* AlIn$_{2}$PdPt$_{2}$Ti$_{3}$ in Amm2: DFT (r2SCAN) number of 3d electrons per titanium atom in filled states 2.8, DOS-weighted average of E − E$_{F}$ over occupied Ti 3d states -2.05 eV, number of 4d electrons per palladium atom in filled states 9.3, DOS-weighted average of E − E$_{F}$ over occupied Pd 4d states -4.13 eV, number of 5d electrons per platinum atom in filled states 8.9, DOS-weighted average of E − E$_{F}$ over occupied Pt 5d states -4.07 eV
* CdCuPr in P$\bar{6}$2m: DFT (r2SCAN) number of 5d electrons per praseodymium atom in filled states 2.6, DOS-weighted average of E − E$_{F}$ over occupied Pr 5d states -1.83 eV, number of 3d electrons per copper atom in filled states 9.7, DOS-weighted average of E − E$_{F}$ over occupied Cu 3d states -3.11 eV, number of 4d electrons per cadmium atom in filled states 9.9, DOS-weighted average of E − E$_{F}$ over occupied Cd 4d states -8.96 eV
* Al$_{3}$NiSc in P2$_{1}$/m: DFT (r2SCAN) number of 3d electrons per scandium atom in filled states 1.9, DOS-weighted average of E − E$_{F}$ over occupied Sc 3d states -1.70 eV, number of 3d electrons per nickel atom in filled states 8.9, DOS-weighted average of E − E$_{F}$ over occupied Ni 3d states -2.50 eV, number of 3p electrons per aluminum atom in filled states 2.3, DOS-weighted average of E − E$_{F}$ over occupied Al 3p states -3.52 eV
* AgHg$_{2}$InSe$_{4}$ in I$\bar{4}$2m: r2SCAN+rVV10 number of 5p electrons per indium atom in filled states 1.6, number of 4p electrons per selenium atom in filled states 4.8, DOS-weighted average of E − E$_{F}$ over occupied Se 4p states -2.73 eV
* AlLa$_{4}$Pd$_{3}$ in Pmm2: DFT (r2SCAN) number of 5d electrons per lanthanum atom in filled states 2.1, DOS-weighted average of E − E$_{F}$ over occupied La 5d states -1.94 eV, number of 4f electrons per lanthanum atom in filled states 0.1, DOS-weighted average of E − E$_{F}$ over occupied La 4f states -1.90 eV, number of 4d electrons per palladium atom in filled states 9.2, DOS-weighted average of E − E$_{F}$ over occupied Pd 4d states -3.37 eV
* C$_{6}$H$_{4}$IN$_{3}$ in P2$_{1}$/c: r2SCAN+rVV10 number of 2p electrons per carbon atom in filled states 2.8, VBM-referenced center of mass of the occupied C 2p partial DOS -5.28 eV, number of 1s electrons per hydrogen atom in filled states 0.7, VBM-referenced center of mass of the occupied H 1s partial DOS -6.40 eV, number of 2p electrons per nitrogen atom in filled states 3.1, VBM-referenced center of mass of the occupied N 2p partial DOS -5.08 eV
* KTlTeO3 in P-3: DFT (r2SCAN) number of 3p electrons per potassium atom in filled states 6.0, VBM-referenced center of mass of the occupied K 3p partial DOS -12.14 eV, number of 6s electrons per thallium atom in filled states 1.9, VBM-referenced center of mass of the occupied Tl 6s partial DOS -3.59 eV, number of 6p electrons per thallium atom in filled states 0.6, VBM-referenced center of mass of the occupied Tl 6p partial DOS -2.52 eV
* CdK$_{2}$MgSb$_{2}$ in P$\bar{4}$m2: r2SCAN+rVV10 number of 3p electrons per potassium atom in filled states 6.0, VBM-referenced center of mass of the occupied K 3p partial DOS -14.75 eV, number of 4d electrons per cadmium atom in filled states 10, VBM-referenced center of mass of the occupied Cd 4d partial DOS -8.84 eV, number of 5s electrons per antimony atom in filled states 1.8, VBM-referenced center of mass of the occupied Sb 5s partial DOS -8.76 eV
* AlC$_{2}$Ti$_{4}$ in Cmcm: DFT (r2SCAN) number of 3d electrons per titanium atom in filled states 2.8, DOS-weighted average of E − E$_{F}$ over occupied Ti 3d states -2.05 eV, number of 3p electrons per aluminum atom in filled states 2.5, DOS-weighted average of E − E$_{F}$ over occupied Al 3p states -2.14 eV, number of 2p electrons per carbon atom in filled states 3.4, DOS-weighted average of E − E$_{F}$ over occupied C 2p states -3.17 eV
* Sc6Ir2Ga in Immm: DFT (r2SCAN) number of 3d electrons per scandium atom in filled states 1.8, DOS-weighted average of E − E$_{F}$ over occupied Sc 3d states -1.75 eV, number of 5d electrons per iridium atom in filled states 8.1, DOS-weighted average of E − E$_{F}$ over occupied Ir 5d states -3.14 eV, number of 4s electrons per gallium atom in filled states 1.3, DOS-weighted average of E − E$_{F}$ over occupied Ga 4s states -6.37 eV
* CaPd$_{6}$Ti in P4/mmm: DFT (r2SCAN) number of 3d electrons per titanium atom in filled states 2.6, DOS-weighted average of E − E$_{F}$ over occupied Ti 3d states -2.57 eV, number of 4d electrons per palladium atom in filled states 9.4, DOS-weighted average of E − E$_{F}$ over occupied Pd 4d states -2.68 eV
* ClFINp in R3m: r2SCAN+rVV10 number of 3p electrons per chlorine atom in filled states 5.4, VBM-referenced center of mass of the occupied Cl 3p partial DOS -3.90 eV, number of 2p electrons per fluorine atom in filled states 5.4, VBM-referenced center of mass of the occupied F 2p partial DOS -6.41 eV